Simulation summary

Sc10Al3Sb3 (No. 189) was studied in DFT (r2SCAN), where its number of electrons in occupied 5p states per Sb atom equals 3.9 and its barycentre of the filled part of the Sb 5p band referenced to the Fermi energy equals -3.40 eV. Within r2SCAN+rVV10, C18H36N8O8S2 (No. 2) is found to have a number of electrons in occupied 2p states per N atom of 3.9, a VBM-referenced center of mass of the occupied N 2p partial DOS of -5.68 eV, a number of electrons in occupied 3p states per S atom of 4.4 and a VBM-referenced center of mass of the occupied S 3p partial DOS of -1.17 eV. Within r2SCAN+U, Mn3Fe2Nb(PO4)6 (No. 1) is found to have a number of electrons in occupied 3d states per Mn atom of 4.8, a VBM-referenced center of mass of the occupied Mn 3d partial DOS of -4.01 eV, a number of electrons in occupied 3d states per Fe atom of 6.1, a VBM-referenced center of mass of the occupied Fe 3d partial DOS of -3.37 eV, a number of electrons in occupied 4d states per Nb atom of 2.5 and a VBM-referenced center of mass of the occupied Nb 4d partial DOS of -6.06 eV. Pd2TiGe (No. 139) was studied in DFT (r2SCAN), where its number of electrons in occupied 4d states per Pd atom equals 9.3, its barycentre of the filled part of the Pd 4d band referenced to the Fermi energy equals -3.89 eV, its number of electrons in occupied 3d states per Ti atom equals 2.8, its barycentre of the filled part of the Ti 3d band referenced to the Fermi energy equals -2.51 eV, its number of electrons in occupied 4s states per Ge atom equals 1.4 and its barycentre of the filled part of the Ge 4s band referenced to the Fermi energy equals -9.42 eV.